Calculated properties

SrAg2F8 (I422), mobile holes (h⁺) / r2SCAN + spin-orbit coupling / S (300 K, doping 1e+18 cm⁻³) 687 μV K⁻¹ / S (300 K, doping 1e+19 cm⁻³) 489 μV K⁻¹ / S (300 K, doping 1e+20 cm⁻³) 297 μV K⁻¹ / S (300 K, doping 1e+21 cm⁻³) 147 μV K⁻¹
TlHCO2 (Pnna), n-type carriers / HSE06 + spin-orbit coupling / S (300 K, doping 1e+18 cm⁻³) -470 μV K⁻¹ / S (300 K, doping 1e+19 cm⁻³) -276 μV K⁻¹ / S (300 K, doping 1e+20 cm⁻³) -119 μV K⁻¹ / S (300 K, doping 1e+21 cm⁻³) -59 μV K⁻¹
AgHg2InTe4 (I-42m), n-type carriers / r2SCAN + spin-orbit coupling (remark: The undoped crystal's own electrons and holes change the coefficient by 10 μV/K or more up to 10¹⁸ per cm³ at 300 K, up to 10¹⁸ at 600 K and up to 10¹⁹ at 900 K, and the second set's often at heavier doping and lower temperature too. Those values hang on the gap, and on giving electrons and holes the same relaxation time. r2SCAN usually makes a gap too narrow. HSE06 gives these bands a gap of 0.25 eV) / S (300 K, doping 1e+18 cm⁻³) -84 μV K⁻¹ / S (300 K, doping 1e+19 cm⁻³) -42 μV K⁻¹
NaMgAs (P4/nmm), mobile holes (h⁺) / r2SCAN + spin-orbit coupling / S (300 K, doping 1e+18 cm⁻³) 547 μV K⁻¹ / S (300 K, doping 1e+19 cm⁻³) 357 μV K⁻¹ / S (300 K, doping 1e+20 cm⁻³) 201 μV K⁻¹ / S (300 K, doping 1e+21 cm⁻³) 74 μV K⁻¹
Li7Sn2 (Cmmm), n-type carriers / HSE06 + spin-orbit coupling / S (300 K, doping 1e+18 cm⁻³) -8 μV K⁻¹ / S (300 K, doping 1e+19 cm⁻³) -8 μV K⁻¹ / S (300 K, doping 1e+20 cm⁻³) -7 μV K⁻¹ / S (300 K, doping 1e+21 cm⁻³) -4 μV K⁻¹
Zn3GaB6PO12 (R3m), n-type carriers / HSE06 + spin-orbit coupling / S (300 K, doping 1e+18 cm⁻³) -423 μV K⁻¹ / S (300 K, doping 1e+19 cm⁻³) -232 μV K⁻¹ / S (300 K, doping 1e+20 cm⁻³) -81 μV K⁻¹ / S (300 K, doping 1e+21 cm⁻³) -33 μV K⁻¹
GeOSe (P2_1/c), mobile holes (h⁺) / r2SCAN + spin-orbit coupling / S (300 K, doping 1e+18 cm⁻³) 655 μV K⁻¹ / S (300 K, doping 1e+19 cm⁻³) 457 μV K⁻¹ / S (300 K, doping 1e+20 cm⁻³) 262 μV K⁻¹ / S (300 K, doping 1e+21 cm⁻³) 89 μV K⁻¹
CsK2PdF5 (P4/mbm), n-type carriers / r2SCAN + spin-orbit coupling (remark: The electrons are so heavy that they may hop rather than move in bands, which the calculation assumes) / S (300 K, doping 1e+18 cm⁻³) -808 μV K⁻¹ / S (300 K, doping 1e+19 cm⁻³) -609 μV K⁻¹ / S (300 K, doping 1e+20 cm⁻³) -410 μV K⁻¹ / S (300 K, doping 1e+21 cm⁻³) -206 μV K⁻¹
Ca3InAs2N (Immm), electrons / r2SCAN + spin-orbit coupling (remark: The undoped crystal's own electrons and holes change the coefficient by 10 μV/K or more up to 10¹⁸ per cm³ at 300 K, up to 10¹⁹ at 600 K and up to 10²⁰ at 900 K, and the second set's often at heavier doping and lower temperature too. Those values hang on the gap, and on giving electrons and holes the same relaxation time. r2SCAN usually makes a gap too narrow. HSE06 gives these bands a gap of 0.02 eV) / S (300 K, doping 1e+18 cm⁻³) -91 μV K⁻¹ / S (300 K, doping 1e+19 cm⁻³) -95 μV K⁻¹ / S (300 K, doping 1e+20 cm⁻³) -62 μV K⁻¹
orthorhombic SmF3, n-type carriers / r2SCAN + spin-orbit coupling / S (300 K, doping 1e+18 cm⁻³) -705 μV K⁻¹ / S (300 K, doping 1e+19 cm⁻³) -507 μV K⁻¹ / S (300 K, doping 1e+20 cm⁻³) -310 μV K⁻¹ / S (300 K, doping 1e+21 cm⁻³) -125 μV K⁻¹
Li2AlO(BO3) (P2_1/c), mobile holes (h⁺) / HSE06 + spin-orbit coupling (remark: The holes are so heavy that they may hop rather than move in bands, which the calculation assumes) / S (300 K, doping 1e+18 cm⁻³) 786 μV K⁻¹ / S (300 K, doping 1e+19 cm⁻³) 588 μV K⁻¹ / S (300 K, doping 1e+20 cm⁻³) 390 μV K⁻¹ / S (300 K, doping 1e+21 cm⁻³) 189 μV K⁻¹
ε-TaN (P-62m), n-type carriers / r2SCAN + spin-orbit coupling (remark: The undoped crystal's own electrons and holes change the coefficient by 10 μV/K or more up to 10²⁰ per cm³ at 300 K, up to 10²¹ at 600 K and up to 10²¹ at 900 K, and the second set's often at heavier doping and lower temperature too. Those values hang on the overlap, and on giving electrons and holes the same relaxation time. r2SCAN can close a real gap. HSE06 gives these bands no gap) / S (300 K, doping 1e+18 cm⁻³) -1 μV K⁻¹ / S (300 K, doping 1e+19 cm⁻³) -1 μV K⁻¹ / S (300 K, doping 1e+20 cm⁻³) -1 μV K⁻¹ / S (300 K, doping 1e+21 cm⁻³) -2 μV K⁻¹
SrMgF4 (Cmcm), mobile holes (h⁺) / r2SCAN + spin-orbit coupling (remark: The holes are so heavy that they may hop rather than move in bands, which the calculation assumes) / S (300 K, doping 1e+18 cm⁻³) 807 μV K⁻¹ / S (300 K, doping 1e+19 cm⁻³) 609 μV K⁻¹ / S (300 K, doping 1e+20 cm⁻³) 410 μV K⁻¹ / S (300 K, doping 1e+21 cm⁻³) 211 μV K⁻¹
YScO3 (Ibca), mobile holes (h⁺) / r2SCAN + spin-orbit coupling / S (300 K, doping 1e+18 cm⁻³) 717 μV K⁻¹ / S (300 K, doping 1e+19 cm⁻³) 519 μV K⁻¹ / S (300 K, doping 1e+20 cm⁻³) 322 μV K⁻¹ / S (300 K, doping 1e+21 cm⁻³) 135 μV K⁻¹
La2YSbO7 (Imma), holes / r2SCAN + spin-orbit coupling / S (300 K, doping 1e+18 cm⁻³) 561 μV K⁻¹ / S (300 K, doping 1e+19 cm⁻³) 364 μV K⁻¹ / S (300 K, doping 1e+20 cm⁻³) 180 μV K⁻¹ / S (300 K, doping 1e+21 cm⁻³) 54 μV K⁻¹
ZrSnF6 (P2/c), holes / r2SCAN + spin-orbit coupling / S (300 K, doping 1e+18 cm⁻³) 560 μV K⁻¹ / S (300 K, doping 1e+19 cm⁻³) 364 μV K⁻¹ / S (300 K, doping 1e+20 cm⁻³) 183 μV K⁻¹ / S (300 K, doping 1e+21 cm⁻³) 83 μV K⁻¹